1. thermal ALD of Ir on Ir(100) using Ir(acac)3 and Si₂H₆, doses: 10 Pa for 2 s then 100 Pa for 10 s, with 5 s purges, acac: acetylacetonate: a mean-field microkinetic model on r²SCAN+rVV10//rev-vdW-DF2 (worse than guessing on published processes) (remark: this model missed its lab check; the model has no sink for the precursor's carbon, so any that stays limits growth; saturation is unsure, as dense layers rebuild the surface; no growth of Ir, with solid Ir3Si5 favoured; that may be false, as this functional puts deposition too far uphill) net per-cycle Ir growth at 300 °C 0.00 atoms/nm², net per-cycle Ir growth at 400 °C 0.00 atoms/nm²
2. otherwise clean (110)-oriented GaAs surface, reaction H* + H* → H2(g) (recombinative desorption) at two bonded surface atoms (Ga-H and Sb-H), surface cell area 1.35 nm²: transition-state theory on ωB97M-V//r²SCAN+rVV10 (remark: r2SCAN+rVV10 missed its lab check on barriers) log10 of the rate constant in s⁻¹ at 400 °C 3.4, log10 of the rate constant in s⁻¹ at 550 °C 5.1, log10 of the rate constant in s⁻¹ at 700 °C 6.4
3. bare Cu(111), O atom (in C5O5W; bonded to C; one of 5 alike) of the adsorbed product of the step W(CO)6 → W(CO)5* + CO*, coverage 1.14 per nm²: r²SCAN ΔSCF on r²SCAN+rVV10 geometries (remark: its lab check passed, but had no case like this; the product may have lower forms) O 1s core-level binding energy relative to E_F (calibrated against one experimental peak) 532.29 eV
4. Cl_i defect in amorphous In-Ga oxide, cation ratio In:Ga = 1:5, site where it sits as a chloride ion in charge state -1, Cl bonded to two In atoms at 2.57 and 2.94 Å, E_F at the CBM, relative to ½Cl₂: r²SCAN (remark: a learned potential made the glass; not checked against measurements; one site in one model; includes a lasting rearrangement of the glass) charged-state formation energy (q = -1) -1.16 eV
5. hydroxylated m-HfO₂(1̄11) with terminal and bridging OH coverages of 2.3 and 2.3 nm⁻², P atom (bonded to 3 Cl) of intact adsorbed PCl3, adsorbate coverage of 0.76 per nm²: HSE06 ΔSCF on r²SCAN+rVV10 geometries (remark: not checked against measurements; at best metastable, as a reacted form is lower; less sure, as electrons probably drifted into a level that the hole pulls down) XPS chemical shift of P 2p3/2 vs. P bonded to 3 Cl in PCl₃(g) -0.89 eV
6. near-interface Ge dangling bond with three Ge–Si back bonds in the SiO₂/unstrained Si₀.₇₅Ge₀.₂₅(001) system, 0.5 Å into the Si0.75Ge0.25 from interface 2, total charge 0, reaction: Ge-H → bare Ge + H in a nearby bond: HISS + transition-state theory with a kT/h prefactor (remark: one path at one site in one model; more than one step, with one saddle converged; the products have a lower arrangement; the same calculation in HSE06 missed its lab check) log10(k_rev/s⁻¹) with zero-point energy correction at 125 °C 8.4, log10(k_rev/s⁻¹) with zero-point energy correction at 400 °C 10.5
7. CH₃OH* → CH₂OH* + H* on Cp-precovered Ru(0001) (1.3 Cp/nm²), 1.59 nm² surface supercell: harmonic transition-state theory on RPBE//rev-vdW-DF2 (remark: any barrier to entering the layer is left out) log10 of the reactive sticking coefficient at 300 °C, neglecting site blocking by the layer -11.7
8. bixbyite (Ia-3) In₂O₃ with a hydroxylated (111) face carrying bridging OH at an areal density of 3.4 nm⁻², In atom (in C2H6InO; bonded to O and C, and to 2 O of the surface) of the adsorbed product of the step O-InMe2* + H2O2 → O-InMe(OMe)* + H2O (earlier: InMe3 binds at O-H and loses Me as CH4), adsorbate coverage of 0.56 per nm²: r²SCAN on r²SCAN+rVV10 geometries (remark: the product may have lower forms) Bader atomic charge q(In) in the electronic ground state 1.60 e, final-state partial charge on In from Bader analysis, including the charge of the core hole 2.02 e, Bader electron gain ΔN of the adsorbate in response to core ionization (overestimates the transferred charge) 0.28
9. interstitial H close to the a-SiO₂/(010)-oriented β-Ga₂O₃ interface, amorphous SiO₂ layer, 0.6 Å away from interface 2, bonded to 1 oxygen when the charge is +1 and to 1 gallium when it is -1: HSE (remark: one site in one model; this method missed its lab check; includes rebonding) mass-weighted displacement ΔQ between charge states +1 and -1 7.3 amu^½ Å
10. CH₃CHC adsorbed on the Rh(100) surface: rev-vdW-DF2 shortest C-Rh distance (adsorbate C, surface Rh) 2.10 Å, maximum C-C bond length within the adsorbate 1.51 Å, carbon–hydrogen bond length in the adsorbate 1.10 Å
11. OH- and H-covered (101̄0) face of AlN (one OH on each topmost aluminum, one H on each topmost nitrogen), etch step *Al + *NH2 + HCl(g) → *Al-Cl + NH3(g) (HCl turning NH2 into NH3; once the site has reacted with 1 HCl), 0.93 nm² supercell: rev-vdW-DF2//r²SCAN+rVV10 (remark: not checked against measurements; other bonds change too; the surface is metastable, as it has a lower form) energy of reaction for the most favourable site examined, with reactants and products at infinite separation -0.25 eV
12. amorphous In-Zn oxide (In:Zn = 1:5), O atom (bonded to 4 Zn; 3.59 Å from the defect) at interstitial H (charge +1; as a hydroxyl; nearest metals Zn at 2.4 Å, Zn at 2.4 Å, Zn at 2.5 Å, Zn at 2.6 Å and Zn at 2.7 Å): r²SCAN (remark: not checked against measurements; a learned potential made the glass; includes a lasting rearrangement of the glass; without the cell's charged background, about 0.2 eV higher per unit of positive charge; with the core hole its sign may differ) initial-state contribution to the O 1s binding energy shift from the average over O atoms in the defect-free film -0.06 eV, initial-state O 1s core-level shift (CLS) from the same atom's binding energy in the pristine structure -0.06 eV